{"compound": "α-cristobalite SiO2(101) surface with 4.9 single silanol groups per nm²", "system": "band of the bend of OH bonded to Si (the lower in wavenumber of 2 such; one mode per cell) at the reacting site after the step Zn-O-H* + Hf(NMe2)4 → Zn-O-Hf(NMe2)3* + HNMe2 (earlier: ZnMe2 binds at O-H and loses Me as CH4, then H2O replaces the grafted group's Me with OH, releasing CH4), 1.6 nm² per periodic cell", "method": "r²SCAN+rVV10", "remark": "such values missed their lab check in r2SCAN+rVV10; the product may have lower forms", "harmonic wavenumber [cm-1]": 1015, "harmonic wavenumber with D in place of H [cm-1]": 777}